Simulation summary

We ran DFT-r2SCAN on tetragonal Pd₁₂PtAg₃ (P4/mmm) and found that its states at the Fermi level per eV per atom of its element (Pd 4d) is 1.12, its states at the Fermi level per eV per atom of its element (Pt 5d) is 1.26 and its states at the Fermi level per eV per atom of its element (Ag 4d) is 0.075.
When CePa8 (I4/mmm) is calculated with DFT-r2SCAN, the electrons per atom (filled shells, Ce 5d) is 2.4, the band centre from the Fermi level (filled shells, Ce 5d) is -1.95 eV, the electrons per atom (filled shells, Ce 4f) is 1.1, the band centre from the Fermi level (filled shells, Ce 4f) is -0.81 eV, the electrons per atom (filled shells, Pa 6d) is 2.8 and the band centre from the Fermi level (filled shells, Pa 6d) is -2.10 eV.
We ran DFT-HSE06 on monoclinic SrSb₂O₄ (C2/m) and found that its computed least direct gap is 4.25 eV, its computed band gap with spin-orbit coupling is 3.94 eV and its computed least direct gap with spin-orbit coupling is 4.24 eV.
When triclinic V(PO₄)(OH) (P1̄) is calculated with r2SCAN+U, the electrons per atom (filled shells, V 3d) is 2.9, the band centre from the valence band top (filled shells, V 3d) is -3.53 eV, the electrons per atom (filled shells, H 1s) is 0.3, the band centre from the valence band top (filled shells, H 1s) is -6.70 eV, the electrons per atom (filled shells, P 3p) is 1.0 and the band centre from the valence band top (filled shells, P 3p) is -6.10 eV.
When rhombohedral Mg₄Pd₃As (R3̄m) is calculated with DFT-r2SCAN, the reflectance (450 nm) is 58 %, the reflectance (550 nm) is 63 %, the reflectance (633 nm) is 65 % and the reflectance (650 nm) is 65 %.
When cubic Hf₂MnRu (Fm3̄m) is calculated with DFT-r2SCAN, the unscreened plasma energy of free electrons is 4.12 eV, the lowest plasmon is 16.16 eV, the sunlight absorbed by an opaque piece is 46 %, the daylight through a 10 nm film is 22 % and the mean interband ε2 from 800 to 2500 nm is 29.
We ran DFT-r2SCAN on YIr2In7 (I4/mmm) and found that its width of hyperbolic range is 0.00 eV and its mean interband ε2 from 800 to 2500 nm is 28.
When La2SiO4(CO3) (P-1) is calculated with r2SCAN+SOC, the valence spin splitting is 0.00 meV, the valence spin splitting coefficient α is 0.00 eV Å, the conduction spin splitting is 0.00 meV and the conduction spin splitting coefficient α is 0.00 eV Å.